Simulation summary

CoNi₂Si₆ (Immm), Si-site As (AsSi) (next to 2 Co and 2 Ni), 1 in 24 by r²SCAN → substitutional energy 1.24 eV
ordered Ga₀.₇₅Al₀.₂₅As (Amm2), As-site Bi (BiAs) (next to 4 Ga), 1 in 16 by PW91 (remark: doubtful: it includes the strain energy of another functional's geometry) → substitutional energy 1.16 eV